Relaxed structures from a DFT study of these cases, among others:
- tricarbonyl(trimethylenemethane)ruthenium adsorbed on a full inhibitor layer of FC6H4NH2 (bound by FC6H4NH2 → C6H5NF* + ½ H2; 2.5 per nm²) on bare Ru(0001)
- the reaction Ru(tmm)(CO)3 → C7H5O3Ru* + H* (by C-H scission; Ru(tmm)(CO)3 = tricarbonyl(trimethylenemethane)ruthenium) at a full inhibitor layer of FC6H4NH2 (bound by FC6H4NH2 → C6H5NF* + ½ H2; 2.5 per nm²) on bare Ru(0001)
- the reaction [C6H5FN]* + Ru(tmm)(CO)3 → [C6H5FN]Ru(tmm)(CO)2* + CO (Ru(tmm)(CO)3 = tricarbonyl(trimethylenemethane)ruthenium) at a full inhibitor layer of FC6H4NH2 (bound by FC6H4NH2 → C6H5NF* + ½ H2; 2.5 per nm²) on bare Ru(0001)
- the reaction Ru(tmm)(CO)3 → Ru(tmm)(CO)2* + CO* (Ru(tmm)(CO)3 = tricarbonyl(trimethylenemethane)ruthenium) at a full inhibitor layer of FC6H4NH2 (bound by FC6H4NH2 → C6H5NF* + ½ H2; 2.5 per nm²) on bare Ru(0001)
- tricarbonyl(trimethylenemethane)ruthenium adsorbed on a full inhibitor layer of FC6H4NH2 (bound by FC6H4NH2 → C6H5NF* + ½ H2; 2.5 per nm²), less one molecule per cell, on bare Ru(0001)
- the reaction Ru(tmm)(CO)3 → Ru(tmm)(CO)2* + CO* (Ru(tmm)(CO)3 = tricarbonyl(trimethylenemethane)ruthenium) at a full inhibitor layer of FC6H4NH2 (bound by FC6H4NH2 → C6H5NF* + ½ H2; 2.5 per nm²), less one molecule per cell, on bare Ru(0001)
- the reaction Ru(tmm)(CO)3 → C7H5O3Ru* + H* (by C-H scission; Ru(tmm)(CO)3 = tricarbonyl(trimethylenemethane)ruthenium) at a full inhibitor layer of FC6H4NH2 (bound by FC6H4NH2 → C6H5NF* + ½ H2; 2.5 per nm²), less one molecule per cell, on bare Ru(0001)
- the reaction Ru(tmm)(CO)3 → Ru(tmm)(CO)3* (between the inhibitors; Ru(tmm)(CO)3 = tricarbonyl(trimethylenemethane)ruthenium) at a full inhibitor layer of FC6H4NH2 (bound by FC6H4NH2 → C6H5NF* + ½ H2; 2.5 per nm²), less one molecule per cell, on bare Ru(0001)

They can include metastable forms and reference structures, such as a clean host or a free molecule. Learned potentials proposed many of the starting structures, and made any amorphous part.

A slab (C31F4H26N4O3Ru101), relaxed in r2SCAN+rVV10 with the first 50 atoms held:
169
Lattice="13.485 0 0 -6.7425 11.6784 0 0 0 27.5" pbc="T T F"
Ru 0 1.557 6
Ru 2.697 1.557 6
Ru 5.394 1.557 6
Ru 8.091 1.557 6
Ru 10.788 1.557 6
Ru -1.349 3.893 6
Ru 1.348 3.893 6
Ru 4.045 3.893 6
Ru 6.742 3.893 6
Ru 9.439 3.893 6
Ru -2.697 6.229 6
Ru 0 6.229 6
Ru 2.697 6.229 6
Ru 5.394 6.229 6
Ru 8.091 6.229 6
Ru -4.046 8.564 6
Ru -1.349 8.564 6
Ru 1.348 8.564 6
Ru 4.045 8.564 6
Ru 6.742 8.564 6
Ru -5.394 10.9 6
Ru -2.697 10.9 6
Ru 0 10.9 6
Ru 2.697 10.9 6
Ru 5.394 10.9 6
Ru 1.348 0.779 8.126
Ru 4.045 0.779 8.126
Ru 6.742 0.779 8.126
Ru 9.439 0.779 8.126
Ru 12.136 0.779 8.126
Ru 0 3.114 8.126
Ru 2.697 3.114 8.126
Ru 5.394 3.114 8.126
Ru 8.091 3.114 8.126
Ru 10.788 3.114 8.126
Ru -1.349 5.45 8.126
Ru 1.348 5.45 8.126
Ru 4.045 5.45 8.126
Ru 6.742 5.45 8.126
Ru 9.439 5.45 8.126
Ru -2.697 7.786 8.126
Ru 0 7.786 8.126
Ru 2.697 7.786 8.126
Ru 5.394 7.786 8.126
Ru 8.091 7.786 8.126
Ru -4.046 10.121 8.126
Ru -1.349 10.121 8.126
Ru 1.348 10.121 8.126
Ru 4.045 10.121 8.126
Ru 6.742 10.121 8.126
Ru 10.785 1.551 10.245
Ru -1.342 3.893 10.236
Ru 9.439 3.889 10.213
Ru -2.69 6.223 10.244
Ru 0.004 6.234 10.249
Ru 2.699 6.229 10.23
Ru 8.089 6.219 10.248
Ru -4.043 8.573 10.237
Ru -1.349 8.564 10.25
Ru 1.353 8.566 10.244
Ru 6.732 8.574 10.243
Ru -5.394 10.913 10.248
Ru -2.692 10.899 10.22
Ru -0.004 1.557 10.256
Ru 2.692 1.559 10.253
Ru 5.398 1.553 10.255
Ru 8.096 1.555 10.259
Ru 1.357 3.897 10.256
Ru 4.04 3.902 10.264
Ru 6.75 3.898 10.27
Ru 5.389 6.241 10.276
Ru 4.051 8.562 10.254
Ru -0.006 10.9 10.267
Ru 2.689 10.906 10.26
Ru 5.403 10.905 10.262
Ru 8.114 7.791 12.247
Ru 9.449 0.747 12.299
Ru 1.29 0.79 12.299
Ru 4.052 0.793 12.309
Ru 12.171 0.778 12.292
Ru -0.004 3.069 12.277
Ru 2.676 3.088 12.345
Ru 5.393 3.119 12.285
Ru 8.08 3.11 12.336
Ru 10.827 3.091 12.339
Ru 4.05 5.431 12.34
Ru -1.365 5.472 12.285
Ru 6.75 5.48 12.345
Ru 9.461 5.499 12.304
Ru -2.669 7.778 12.283
Ru -0.007 7.757 12.288
Ru 2.683 7.801 12.347
Ru 5.442 7.868 12.344
Ru -4.054 10.109 12.325
Ru 1.38 10.123 12.284
Ru 6.727 10.103 12.345
Ru 4.012 10.168 12.292
Ru 6.773 0.771 12.353
Ru 1.26 5.446 12.364
Ru -1.316 10.056 12.363
N 6.256 8.96 14.063
C 10.628 4.723 14.339
H 4.655 11.115 14.344
C 4.288 0.664 14.425
C 9.345 2.602 14.411
C 10.619 3.278 14.406
C 2.477 4.549 14.429
C 8.137 4.784 14.425
C 9.402 5.477 14.431
C 1.167 6.657 14.357
C 3.648 6.755 14.442
C 2.388 7.446 14.404
H 7.038 8.393 14.392
C -2.446 9.467 14.378
C -3.715 10.173 14.388
C -3.692 11.618 14.366
C -1.201 11.616 14.446
N 6.697 0.653 14.489
N 2.587 3.194 14.469
C 8.113 3.335 14.473
C 1.207 5.23 14.492
C 3.707 5.32 14.451
N 6.992 5.532 14.466
C -1.207 10.172 14.504
H 7.468 0.036 14.747
H 2.151 0.443 14.713
H 9.346 1.565 14.743
H 1.694 2.777 14.736
H -1.941 5.21 14.68
H 0.259 7.178 14.675
H -2.482 8.426 14.705
H 4.271 1.667 14.837
H 6.232 4.947 14.802
H 7.24 2.825 14.868
H 0.352 4.681 14.878
H 9.415 6.478 14.851
H 4.487 7.295 14.852
H -0.33 9.671 14.908
H 4.511 4.836 14.991
F 11.605 2.715 15.204
F 2.284 8.574 15.199
C 5.558 9.364 15.219
F -4.66 9.603 15.239
C 4.707 10.469 15.229
H 0.016 1.45 16.025
H -6.009 11.443 16.195
H 10.092 0.013 16.382
H 6.368 7.764 16.407
C 5.704 8.624 16.403
C 3.991 10.818 16.364
C 0.401 0.675 16.678
O 2.493 4.207 17.418
C 4.995 8.963 17.545
C 4.144 10.055 17.504
O -2.519 11.473 17.461
C 2.24 3.129 17.712
C 3.318 0.418 17.784
C -0.127 0.569 18.001
H -0.801 2.626 18.037
Ru 1.76 1.383 18.334
H -5.877 10.356 18.358
H 5.097 8.397 18.461
C -0.425 1.809 18.642
F 3.471 10.398 18.619
C -6.227 11.269 18.823
H -0.73 1.802 19.681
H 6.98 11.201 19.867
C 2.321 1.698 20.132
O 2.624 1.864 21.223

A slab (C31F4H26N4O3Ru101), relaxed in r2SCAN+rVV10 with the first 50 atoms held:
169
Lattice="13.485 0 0 -6.7425 11.6784 0 0 0 27.5" pbc="T T F"
Ru 0 1.557 6
Ru 2.697 1.557 6
Ru 5.394 1.557 6
Ru 8.091 1.557 6
Ru 10.788 1.557 6
Ru -1.349 3.893 6
Ru 1.348 3.893 6
Ru 4.045 3.893 6
Ru 6.742 3.893 6
Ru 9.439 3.893 6
Ru -2.697 6.229 6
Ru 0 6.229 6
Ru 2.697 6.229 6
Ru 5.394 6.229 6
Ru 8.091 6.229 6
Ru -4.046 8.564 6
Ru -1.349 8.564 6
Ru 1.348 8.564 6
Ru 4.045 8.564 6
Ru 6.742 8.564 6
Ru -5.394 10.9 6
Ru -2.697 10.9 6
Ru 0 10.9 6
Ru 2.697 10.9 6
Ru 5.394 10.9 6
Ru 1.348 0.779 8.126
Ru 4.045 0.779 8.126
Ru 6.742 0.779 8.126
Ru 9.439 0.779 8.126
Ru 12.136 0.779 8.126
Ru 0 3.114 8.126
Ru 2.697 3.114 8.126
Ru 5.394 3.114 8.126
Ru 8.091 3.114 8.126
Ru 10.788 3.114 8.126
Ru -1.349 5.45 8.126
Ru 1.348 5.45 8.126
Ru 4.045 5.45 8.126
Ru 6.742 5.45 8.126
Ru 9.439 5.45 8.126
Ru -2.697 7.786 8.126
Ru 0 7.786 8.126
Ru 2.697 7.786 8.126
Ru 5.394 7.786 8.126
Ru 8.091 7.786 8.126
Ru -4.046 10.121 8.126
Ru -1.349 10.121 8.126
Ru 1.348 10.121 8.126
Ru 4.045 10.121 8.126
Ru 6.742 10.121 8.126
Ru 10.784 1.549 10.246
Ru -1.343 3.893 10.238
Ru 9.44 3.888 10.212
Ru -2.69 6.222 10.244
Ru 0.003 6.233 10.248
Ru 2.698 6.228 10.229
Ru 8.089 6.219 10.248
Ru -4.043 8.572 10.237
Ru -1.35 8.563 10.249
Ru 1.353 8.565 10.245
Ru 6.731 8.574 10.245
Ru -5.395 10.913 10.249
Ru -2.693 10.898 10.219
Ru -0.005 1.557 10.256
Ru 2.692 1.558 10.254
Ru 5.397 1.552 10.255
Ru 8.096 1.553 10.258
Ru 1.355 3.896 10.256
Ru 4.039 3.902 10.264
Ru 6.75 3.898 10.27
Ru 5.389 6.241 10.276
Ru 4.051 8.561 10.253
Ru -0.005 10.898 10.266
Ru 2.691 10.904 10.261
Ru 5.402 10.904 10.262
Ru 8.112 7.79 12.247
Ru 9.45 0.744 12.301
Ru 1.289 0.791 12.301
Ru 4.052 0.791 12.309
Ru 12.17 0.775 12.292
Ru -0.005 3.067 12.278
Ru 2.678 3.09 12.345
Ru 5.394 3.117 12.284
Ru 8.079 3.11 12.329
Ru 10.825 3.09 12.343
Ru 4.049 5.432 12.334
Ru -1.367 5.47 12.285
Ru 6.75 5.475 12.346
Ru 9.459 5.499 12.307
Ru -2.67 7.778 12.282
Ru -0.007 7.756 12.286
Ru 5.44 7.867 12.346
Ru -4.054 10.108 12.327
Ru 1.382 10.123 12.284
Ru 6.725 10.104 12.349
Ru 4.011 10.168 12.291
Ru 6.772 0.769 12.351
Ru 1.258 5.444 12.365
Ru 2.685 7.798 12.355
Ru -1.316 10.056 12.358
N 6.258 8.961 14.066
C 10.638 4.739 14.338
C 4.28 0.659 14.422
C 9.389 2.596 14.4
C 10.651 3.294 14.408
C 2.486 4.567 14.428
C 8.147 4.762 14.424
C 3.703 5.359 14.441
C 9.401 5.475 14.433
C 1.137 6.653 14.364
C 3.615 6.797 14.433
C 2.345 7.461 14.409
H 7.046 8.397 14.387
C -2.452 9.462 14.38
C -3.721 10.166 14.391
H 4.646 11.105 14.379
C -3.7 11.612 14.358
C -1.209 11.611 14.444
N 6.69 0.648 14.487
N 2.616 3.213 14.466
C 8.144 3.313 14.463
C 1.205 5.226 14.495
N 6.99 5.492 14.467
C -1.213 10.167 14.501
H 7.461 0.031 14.745
H 2.141 0.435 14.705
H 9.408 1.56 14.736
H 1.733 2.784 14.745
H -1.937 5.239 14.677
H 0.221 7.155 14.685
H -2.488 8.42 14.706
H 4.262 1.661 14.838
H 6.239 4.888 14.792
H 4.444 7.349 14.848
H 7.281 2.79 14.865
H 0.359 4.66 14.877
H 9.4 6.475 14.857
H -0.337 9.667 14.905
H 4.514 4.902 14.995
F 11.649 2.747 15.201
F 2.221 8.594 15.192
C 5.565 9.352 15.23
F -4.666 9.598 15.241
C 4.705 10.45 15.256
H 0.03 1.479 16.001
H -6.034 11.455 16.161
H 6.382 7.736 16.392
C 5.715 8.594 16.402
C 3.986 10.774 16.396
H 3.333 11.638 16.427
C 0.397 0.691 16.65
O 2.564 4.171 17.425
O -2.552 11.389 17.436
C 5.003 8.91 17.549
C 4.143 9.994 17.524
C 2.293 3.095 17.707
C 3.304 0.362 17.759
C -0.138 0.587 17.97
H -0.765 2.659 18.024
Ru 1.768 1.356 18.313
H -5.932 10.35 18.314
H 5.109 8.329 18.456
C -0.408 1.829 18.622
F 3.466 10.314 18.643
C -6.262 11.267 18.786
H -0.714 1.82 19.661
H 6.942 11.197 19.83
C 2.339 1.649 20.111
O 2.643 1.794 21.204

A slab (C24F4H20N4Ru100), relaxed in r2SCAN+rVV10 with the first 50 atoms held:
152
Lattice="13.485 0 0 -6.7425 11.6784 0 0 0 27.5" pbc="T T F"
Ru 0 1.557 6
Ru 2.697 1.557 6
Ru 5.394 1.557 6
Ru 8.091 1.557 6
Ru 10.788 1.557 6
Ru -1.349 3.893 6
Ru 1.348 3.893 6
Ru 4.045 3.893 6
Ru 6.742 3.893 6
Ru 9.439 3.893 6
Ru -2.697 6.229 6
Ru 0 6.229 6
Ru 2.697 6.229 6
Ru 5.394 6.229 6
Ru 8.091 6.229 6
Ru -4.046 8.564 6
Ru -1.349 8.564 6
Ru 1.348 8.564 6
Ru 4.045 8.564 6
Ru 6.742 8.564 6
Ru -5.394 10.9 6
Ru -2.697 10.9 6
Ru 0 10.9 6
Ru 2.697 10.9 6
Ru 5.394 10.9 6
Ru 1.348 0.779 8.126
Ru 4.045 0.779 8.126
Ru 6.742 0.779 8.126
Ru 9.439 0.779 8.126
Ru 12.136 0.779 8.126
Ru 0 3.114 8.126
Ru 2.697 3.114 8.126
Ru 5.394 3.114 8.126
Ru 8.091 3.114 8.126
Ru 10.788 3.114 8.126
Ru -1.349 5.45 8.126
Ru 1.348 5.45 8.126
Ru 4.045 5.45 8.126
Ru 6.742 5.45 8.126
Ru 9.439 5.45 8.126
Ru -2.697 7.786 8.126
Ru 0 7.786 8.126
Ru 2.697 7.786 8.126
Ru 5.394 7.786 8.126
Ru 8.091 7.786 8.126
Ru -4.046 10.121 8.126
Ru -1.349 10.121 8.126
Ru 1.348 10.121 8.126
Ru 4.045 10.121 8.126
Ru 6.742 10.121 8.126
Ru 8.086 1.515 10.234
Ru 10.791 1.542 10.245
Ru -1.348 3.895 10.238
Ru 6.726 3.904 10.203
Ru 9.468 3.906 10.194
Ru -0.016 6.237 10.243
Ru 8.081 6.231 10.249
Ru 4.039 8.546 10.24
Ru -1.357 8.562 10.23
Ru 1.34 8.552 10.24
Ru 6.733 8.572 10.238
Ru -2.709 10.887 10.227
Ru 0.002 10.914 10.241
Ru -0.003 1.549 10.275
Ru 5.41 1.545 10.27
Ru 2.67 1.558 10.251
Ru 1.336 3.889 10.252
Ru 4.028 3.894 10.252
Ru -2.692 6.225 10.262
Ru 2.699 6.24 10.254
Ru 5.388 6.231 10.259
Ru -4.047 8.571 10.252
Ru -5.4 10.914 10.278
Ru 2.684 10.914 10.26
Ru 5.401 10.901 10.259
Ru 8.102 3.127 12.18
Ru 4.028 0.837 12.294
Ru 12.141 0.784 12.302
Ru -0.021 3.102 12.283
Ru 10.806 3.119 12.336
Ru 2.699 3.187 12.341
Ru 5.457 3.166 12.286
Ru 3.987 5.421 12.335
Ru 6.722 5.415 12.335
Ru -1.365 5.468 12.292
Ru 1.277 5.475 12.318
Ru 9.445 5.482 12.306
Ru 8.122 7.74 12.261
Ru -2.687 7.756 12.284
Ru -0.043 7.821 12.277
Ru 2.672 7.82 12.287
Ru 5.43 7.797 12.314
Ru 1.35 10.086 12.273
Ru 4.001 10.101 12.314
Ru -1.269 10.164 12.297
Ru 9.42 0.773 12.41
Ru -4.058 10.036 12.428
Ru 6.695 10.063 12.351
Ru 1.311 0.801 12.485
Ru 6.675 0.798 12.654
N 6.437 4.07 14.015
H 1.516 6.36 13.956
N 3.348 4.36 14.104
N 6.117 8.805 14.083
N -1.063 11.227 14.084
C 7.612 3.266 14.22
C 8.914 3.874 14.205
H 4.072 10.549 14.222
C -2.455 11.446 14.287
C 3.723 1.07 14.425
C 10.151 3.125 14.416
H 8.951 4.965 14.387
C 1.442 0.05 14.521
C 8.717 1.049 14.539
C 2.266 1.21 14.499
C 9.975 1.699 14.502
C 7.46 1.815 14.456
H 6.883 8.286 14.509
C -3.29 10.268 14.461
C -4.698 10.403 14.536
H 4.12 3.883 14.558
C 1.269 5.462 14.644
C 3.874 9.522 14.64
H 4.354 1.87 14.794
H -2.81 9.368 14.831
H 5.995 4.426 14.864
C 4.984 8.686 14.881
H -0.575 10.786 14.86
H 1.855 2.099 14.959
H 10.926 3.559 15.041
C 2.341 4.631 15.024
H -5.274 9.626 15.016
H 8.7 0.118 15.089
F 11.029 1.031 15.059
H 1.789 9.891 15.129
F 0.271 0.138 15.236
H 6.707 1.555 15.205
H -0.64 6.31 15.198
C 2.669 9.29 15.322
C 0.166 5.64 15.483
C 4.88 7.681 15.861
H 5.732 7.033 16.038
C 2.299 4.024 16.287
C 2.604 8.283 16.257
H 3.119 3.387 16.604
C 3.701 7.483 16.555
C 0.142 4.98 16.692
F 1.446 8.082 16.921
C 1.201 4.192 17.121
H 3.606 6.707 17.304
F -0.925 5.132 17.504
H 1.156 3.719 18.093

A slab (C31F4H26N4O3Ru101), relaxed in r2SCAN+rVV10 with the first 50 atoms held:
169
Lattice="13.485 0 0 -6.7425 11.6784 0 0 0 27.5" pbc="T T F"
Ru 0 1.557 6
Ru 2.697 1.557 6
Ru 5.394 1.557 6
Ru 8.091 1.557 6
Ru 10.788 1.557 6
Ru -1.349 3.893 6
Ru 1.348 3.893 6
Ru 4.045 3.893 6
Ru 6.742 3.893 6
Ru 9.439 3.893 6
Ru -2.697 6.229 6
Ru 0 6.229 6
Ru 2.697 6.229 6
Ru 5.394 6.229 6
Ru 8.091 6.229 6
Ru -4.046 8.564 6
Ru -1.349 8.564 6
Ru 1.348 8.564 6
Ru 4.045 8.564 6
Ru 6.742 8.564 6
Ru -5.394 10.9 6
Ru -2.697 10.9 6
Ru 0 10.9 6
Ru 2.697 10.9 6
Ru 5.394 10.9 6
Ru 1.348 0.779 8.126
Ru 4.045 0.779 8.126
Ru 6.742 0.779 8.126
Ru 9.439 0.779 8.126
Ru 12.136 0.779 8.126
Ru 0 3.114 8.126
Ru 2.697 3.114 8.126
Ru 5.394 3.114 8.126
Ru 8.091 3.114 8.126
Ru 10.788 3.114 8.126
Ru -1.349 5.45 8.126
Ru 1.348 5.45 8.126
Ru 4.045 5.45 8.126
Ru 6.742 5.45 8.126
Ru 9.439 5.45 8.126
Ru -2.697 7.786 8.126
Ru 0 7.786 8.126
Ru 2.697 7.786 8.126
Ru 5.394 7.786 8.126
Ru 8.091 7.786 8.126
Ru -4.046 10.121 8.126
Ru -1.349 10.121 8.126
Ru 1.348 10.121 8.126
Ru 4.045 10.121 8.126
Ru 6.742 10.121 8.126
Ru 8.069 1.515 10.207
Ru 2.684 1.57 10.233
Ru -1.361 3.902 10.231
Ru 1.348 3.891 10.245
Ru 6.718 3.894 10.215
Ru 9.469 3.906 10.204
Ru -2.685 6.228 10.241
Ru 2.692 6.249 10.233
Ru 8.081 6.225 10.238
Ru -4.051 8.582 10.241
Ru -1.338 8.565 10.227
Ru 1.356 8.552 10.244
Ru 4.044 8.55 10.246
Ru -2.71 10.89 10.223
Ru 0.003 10.908 10.225
Ru 2.682 10.891 10.236
Ru -0.005 1.554 10.271
Ru 5.414 1.553 10.26
Ru 10.774 1.55 10.264
Ru 4.035 3.877 10.27
Ru -0.002 6.246 10.263
Ru 5.407 6.239 10.253
Ru 6.74 8.57 10.266
Ru -5.411 10.922 10.266
Ru 5.41 10.899 10.251
Ru 8.083 3.102 12.204
Ru 9.439 0.753 12.317
Ru 12.128 0.756 12.291
Ru 4.019 0.854 12.287
Ru -0.072 3.107 12.272
Ru 10.746 3.052 12.344
Ru 5.425 3.172 12.315
Ru 1.399 5.439 12.306
Ru 6.743 5.394 12.326
Ru 9.455 5.413 12.27
Ru 4.07 5.5 12.282
Ru 8.122 7.741 12.269
Ru -2.678 7.76 12.333
Ru 2.687 7.805 12.349
Ru 5.392 7.823 12.336
Ru 4.039 10.134 12.261
Ru -1.323 10.199 12.269
Ru 1.355 10.159 12.32
Ru 1.301 0.823 12.435
Ru 2.635 3.194 12.361
Ru -1.306 5.431 12.424
Ru -0.065 7.77 12.422
Ru -4.052 10.101 12.368
Ru 6.69 10.069 12.379
Ru 6.697 0.737 12.78
C 1.302 8.573 13.704
N 6.386 4.111 14.002
N 2.069 4.424 14.076
H 3.942 6.389 14.141
C -3.519 7.369 14.133
N 6.106 8.766 14.088
N -1.212 11.206 14.082
C 7.429 3.176 14.259
C 8.808 3.563 14.271
H 6.974 8.281 14.3
C -2.583 11.538 14.285
C 3.649 1.185 14.416
C 9.451 1.159 14.387
C 9.862 2.561 14.381
H -0.339 3.581 14.378
C -1.042 4.46 14.363
C -3.484 10.414 14.449
C 1.315 0.242 14.491
C 2.198 1.352 14.468
H -2.001 4.001 14.513
H 1.246 4 14.485
H 9.043 4.611 14.494
C -4.878 10.588 14.503
C 8.065 0.796 14.616
C 7.055 1.81 14.617
Ru -1.6 7.155 14.619
O 8.823 7.423 14.562
H 3.574 9.5 14.611
H 4.258 2.001 14.781
H 5.816 4.374 14.803
H -3.061 9.507 14.841
H 1.818 2.248 14.924
O 1.343 8.953 14.852
H -0.751 10.745 14.865
C 3.946 5.677 14.998
H -5.477 9.819 14.956
F 10.347 0.386 15.1
H 10.662 2.727 15.099
C 2.935 4.728 15.135
H 1.06 6.27 15.076
F 0.135 0.401 15.175
H 1.181 11.552 15.169
H 6.197 1.693 15.271
C 5.537 9.057 15.346
C -0.877 5.383 15.521
C 4.205 9.416 15.492
C 0.19 6.287 15.708
H 5.659 6.631 15.9
C -1.391 8.497 15.855
C 4.865 5.907 16.016
H -2.96 5.127 16.098
C -2.066 5.723 16.241
C 2.797 4.088 16.381
H 7.348 8.563 16.421
C 6.321 8.903 16.503
H 1.971 3.408 16.551
O -1.212 9.339 16.633
H 0.308 6.771 16.67
C 3.648 9.623 16.743
H 2.604 9.881 16.85
C 4.731 5.215 17.204
H -1.978 6.196 17.211
C 3.691 4.324 17.413
C 5.782 9.114 17.763
C 4.45 9.474 17.859
F 5.615 5.435 18.194
H 3.584 3.833 18.372
H 6.374 8.981 18.659
F 3.914 9.668 19.08

A slab (C31F4H26N4O3Ru101), relaxed in r2SCAN+rVV10 with the first 50 atoms held:
169
Lattice="13.485 0 0 -6.7425 11.6784 0 0 0 27.5" pbc="T T F"
Ru 0 1.557 6
Ru 2.697 1.557 6
Ru 5.394 1.557 6
Ru 8.091 1.557 6
Ru 10.788 1.557 6
Ru -1.349 3.893 6
Ru 1.348 3.893 6
Ru 4.045 3.893 6
Ru 6.742 3.893 6
Ru 9.439 3.893 6
Ru -2.697 6.229 6
Ru 0 6.229 6
Ru 2.697 6.229 6
Ru 5.394 6.229 6
Ru 8.091 6.229 6
Ru -4.046 8.564 6
Ru -1.349 8.564 6
Ru 1.348 8.564 6
Ru 4.045 8.564 6
Ru 6.742 8.564 6
Ru -5.394 10.9 6
Ru -2.697 10.9 6
Ru 0 10.9 6
Ru 2.697 10.9 6
Ru 5.394 10.9 6
Ru 1.348 0.779 8.126
Ru 4.045 0.779 8.126
Ru 6.742 0.779 8.126
Ru 9.439 0.779 8.126
Ru 12.136 0.779 8.126
Ru 0 3.114 8.126
Ru 2.697 3.114 8.126
Ru 5.394 3.114 8.126
Ru 8.091 3.114 8.126
Ru 10.788 3.114 8.126
Ru -1.349 5.45 8.126
Ru 1.348 5.45 8.126
Ru 4.045 5.45 8.126
Ru 6.742 5.45 8.126
Ru 9.439 5.45 8.126
Ru -2.697 7.786 8.126
Ru 0 7.786 8.126
Ru 2.697 7.786 8.126
Ru 5.394 7.786 8.126
Ru 8.091 7.786 8.126
Ru -4.046 10.121 8.126
Ru -1.349 10.121 8.126
Ru 1.348 10.121 8.126
Ru 4.045 10.121 8.126
Ru 6.742 10.121 8.126
Ru 8.081 1.509 10.212
Ru 10.783 1.541 10.245
Ru 2.674 1.573 10.239
Ru -1.358 3.902 10.234
Ru 1.341 3.876 10.241
Ru 4.031 3.894 10.25
Ru 6.723 3.906 10.201
Ru 9.474 3.909 10.195
Ru -2.691 6.225 10.229
Ru 8.078 6.227 10.246
Ru -4.055 8.581 10.242
Ru -1.343 8.561 10.224
Ru 1.353 8.552 10.246
Ru -2.713 10.884 10.221
Ru 0 10.911 10.23
Ru -0.013 1.544 10.276
Ru 5.412 1.549 10.26
Ru 2.697 6.246 10.256
Ru 5.387 6.235 10.257
Ru -0.018 6.252 10.268
Ru 4.036 8.547 10.253
Ru 6.733 8.563 10.269
Ru -5.413 10.918 10.268
Ru 2.689 10.902 10.255
Ru 5.404 10.897 10.26
Ru 8.101 3.11 12.17
Ru 4.024 0.842 12.277
Ru 12.116 0.756 12.303
Ru -0.051 3.102 12.274
Ru 10.77 3.093 12.302
Ru 2.687 3.193 12.344
Ru 5.462 3.157 12.273
Ru 4.01 5.438 12.336
Ru 6.733 5.381 12.324
Ru 9.45 5.416 12.277
Ru 1.321 5.452 12.263
Ru -2.685 7.747 12.328
Ru 8.115 7.747 12.275
Ru 4.039 10.136 12.271
Ru -1.322 10.19 12.268
Ru 1.357 10.175 12.314
Ru 9.423 0.746 12.409
Ru 1.3 0.803 12.424
Ru -1.27 5.434 12.447
Ru -0.072 7.801 12.423
Ru 2.701 7.79 12.379
Ru 5.35 7.799 12.352
Ru 6.687 10.045 12.379
Ru -4.059 10.098 12.368
Ru 6.645 0.774 12.661
C 1.307 8.59 13.695
N 6.454 4.037 14.017
N 3.529 4.457 14.113
C -3.522 7.37 14.133
N 6.07 8.767 14.092
N -1.164 11.224 14.071
C 7.592 3.187 14.229
C 8.911 3.743 14.212
C -0.241 4.662 14.226
H 0.87 4.806 14.228
H 4.211 3.714 14.25
H 6.897 8.223 14.327
C -2.542 11.532 14.28
C 3.713 1.187 14.399
C 2.266 1.413 14.428
C 9.882 1.504 14.441
C 10.113 2.928 14.358
H -0.4 3.561 14.376
H 8.984 4.824 14.407
C -3.47 10.43 14.448
C 1.361 0.316 14.5
C 8.598 0.914 14.542
C 7.388 1.746 14.475
C -4.858 10.651 14.524
Ru -1.606 7.178 14.617
O 8.821 7.447 14.559
H 3.667 9.941 14.567
H 4.378 1.948 14.787
H 1.895 2.355 14.811
O 1.382 9.07 14.808
H -3.074 9.508 14.831
H -0.68 10.764 14.843
H 5.997 4.392 14.858
H 3.759 7.001 14.856
F 10.951 0.842 14.977
H 10.914 3.27 15.003
H -5.482 9.894 14.971
H 1.781 11.617 15.01
F 0.197 0.506 15.196
H 6.619 1.513 15.214
C 5.529 9.166 15.329
C 3.273 4.988 15.405
C -0.685 5.436 15.427
H 1.116 6.626 15.388
C 4.3 9.806 15.447
H -2.801 4.878 15.687
C 3.457 6.347 15.671
C 0.158 6.481 15.857
C -1.483 8.494 15.905
C -2.001 5.529 15.992
H 2.83 3.077 16.317
H 7.208 8.381 16.432
C 2.933 4.142 16.473
C 6.273 8.93 16.498
O -1.342 9.336 16.691
C 3.845 10.259 16.674
H 2.885 10.748 16.775
H 0.057 6.873 16.861
C 3.276 6.856 16.948
H -2.068 5.872 17.017
H 3.406 7.909 17.15
C 5.835 9.384 17.731
C 2.741 4.642 17.753
C 4.631 10.062 17.795
C 2.91 5.998 17.965
H 2.471 3.993 18.576
H 6.409 9.214 18.633
F 4.193 10.511 18.986
F 2.722 6.493 19.203
